{"compound": "CuF6InMg", "space_group": "P42nm, #102", "method": "r²SCAN", "Im ε_inter at ħω = 0.5 eV": 1.3, "Im ε_inter at ħω = 0.75 eV": 0.86, "Im ε_inter at ħω = 1 eV": 0.70, "Im ε_inter at ħω = 1.25 eV": 0.63, "Im ε_inter at ħω = 1.5 eV": 0.62, "Im ε_inter at ħω = 2 eV": 0.97}
{"compound": "CuSiZr", "space_group": "I4/mmm, #139", "method": "r²SCAN", "atomic volume [Å³ per atom]": 16}
{"compound": "In4La2Y3", "space_group": "P21/c, #14", "method": "r²SCAN", "DOS(EF) [per eV per atom]": 0.62}
{"compound": "SiTa", "space_group": "P213, #198", "method": "r²SCAN", "unscreened free-carrier plasma energy ħω_p [eV]": 4.41, "energy of the lowest-lying plasmon [eV]": 20.53, "absorptance averaged over the solar spectrum in the opaque limit [%]": 47, "visible transmittance T_vis at a film thickness of 10 nm [%]": 23, "average interband ε₂ between 800 and 2500 nm": 30}